Formula; Space group; System; Functional; Result
cubic Laves phase LaIr2; -; -4.5% (001) biaxial strain, out-of-plane dimension fixed; PET-OMAD-S (machine-learned potential); "strain-induced change in total energy 102.0 meV/atom; ⟨σ_∥⟩ (tension positive) -22.02 GPa"
PtNi5; Pmmm; -2% [001] uniaxial strain; MEAM (force field); "strain-induced change in total energy 3.431 meV/atom; longitudinal stress in uniaxial tension (+) or compression (−) -4.888 GPa"
ZrTi2PdSi4; Pm; +3% uniaxial strain along [010]; DFT-PBEsol; "strain-induced change in total energy 6.125 meV/atom; longitudinal stress in uniaxial tension (+) or compression (−) 4.236 GPa"
Mg2TiSiO6; R3; biaxial ε_∥ = -1.6%, (10-10) plane; DFT-PBE; "strain-induced change in total energy 5.538 meV/atom; ⟨σ_∥⟩ (tension positive) -5.460 GPa"
wurtzite MgO; P63mc; +4.5% shear strain between [11-20] and [1-100]; DFT-PBE; "strain-induced change in total energy 3.708 meV/atom; shearing stress (τ) 2.107 GPa"
ZrWTe8; P422; biaxial ε_∥ = -2%, (110) plane; PET-MAD-S 1.6 (machine-learned potential); "strain-induced change in total energy 5.191 meV/atom; ⟨σ_∥⟩ (tension positive) -1.427 GPa"
beta-tridymite SiO2; P63/mmc; +0.75% shear strain between [0001] and [1-100]; Vashishta (force field); "strain-induced change in total energy 0.063 meV/atom; shearing stress (τ) 0.157 GPa"
sylvanite AuAgTe4; -; -0.75% [010] uniaxial strain; DFT-PBEsol; "strain-induced change in total energy 0.128 meV/atom; longitudinal stress in uniaxial tension (+) or compression (−) -0.186 GPa"